Sb_Si (4-fold site) in Sr2Pd4ZnSi3 (#115) (on 1 of 12 sublattice sites) was studied in r2SCAN, where its substitution energy equals -0.4 eV.
Au_Pt in PtAg3 (#221) (on 1 of 8 sublattice sites) was studied in HSE06, where its substitution energy equals -0.2 eV.